compound, symmetry, system, method, remark, result
(001) Fe₂Co₃Pt₄ surface, "C2/m, #12", 7.5 Å film, PBEsol+DMFT, -, theoretical energy band gap 0.00 eV
Sr₃Sn₂O₇, "Cmcm, #63", "Ca dopant on a Sr site (8-fold site), 1 in 6", PBEsol, -, substitution energy 0.04 eV
(010) CrPdAs surface, "Pnma, #62", 7.5 Å film, PBEsol+DMFT, -, theoretical energy band gap 0.00 eV
MgWRh₂, "P4/mmm, #123", -, LDA, without LO-TO splitting, top zone-centre optical mode 301 cm⁻¹